Calculations on a top Si atom (originally bonded to 4 O) carrying 1 HCOO (the surface has 1 H on its O atoms) on amorphous SiO2 with 1.4 free OH per nm² (1.45 nm² cell) with r2SCAN+rVV10 (remark: a state may be metastable; one patch of a glass that a learned potential made; the site is in a strained three-membered ring; the surface is metastable, as it has a lower form) yield a Si atom outward displacement of -0.24 Å.